| crystal | symmetry | method | computed band gap Eg [eV] | measured |
|---|---|---|---|---|
| RhAsS | Pca21 | DFT-HSE06 | 1.90 | RhAsS (phase not stated): band gap = 1.2 eV |